Simulation summary

## MnFe intermetallic (space group Pmma)
DFT-r2SCAN results
nearest neighbours (Fe–Fe): 2.47 Å
nearest neighbours (Mn–Mn): 2.55 Å

## Ba2CrNpO6 (barium chromium neptunium oxide) (space group Fm-3m)
r2SCAN+U results
sizes of spin moments (with spin-orbit coupling, Cr): 2.44 μB
sizes of spin moments (with spin-orbit coupling, Np): 1.59 μB
net spin moment (with spin-orbit coupling): 1.18 μB per formula unit

## CaMg2AgIn4 intermetallic (space group R-3m)
DFT-r2SCAN results
states at the Fermi level: 0.43 per eV per atom

## SrMgIrO6 (strontium magnesium iridium oxide) (space group P312)
DFT-HSE06 results
calculated band gap: 0.73 eV